Computed values

amorphous In-Ga-Zn oxide (In:Ga:Zn = 1:2:1), O atom (neighbours Ga at 1.86 Å (which has 4 O), Ga at 1.87 Å (5 O), Zn at 2.13 Å (4 O), In at 2.57 Å (7 O); 2.49 Å from the defect) at interstitial H (charge -1; as H on metal; nearest metals Zn at 1.7 Å, Ga at 1.9 Å, Zn at 2.4 Å, Ga at 2.5 Å and In at 3.4 Å) by HSE06 on r2SCAN geometries (remark: such values missed their lab check; a learned potential made the glass; usually not the lowest form at this charge) -> C_Q(¹⁷O) 2.96 MHz, asymmetry parameter of the nuclear quadrupole interaction 0.76
hydroxylated monoclinic HfO2(-111), with 2.3 terminal OH and 2.3 bridging OH per nm², reaction O-Hf(NMe2)3* + OH → O-Hf(NMe2)2(OH)* + NMe2 (ligand's substitution by a radical; following O-H* + Hf(NMe2)4 → O-Hf(NMe2)3* + HNMe2; the grafted Hf is bonded to two O of the surface), 1.31 nm² cell by HSE06-D3(BJ)//r2SCAN+rVV10 (remark: not checked against measurements) -> energy of reaction between isolated reactants and isolated products -1.74 eV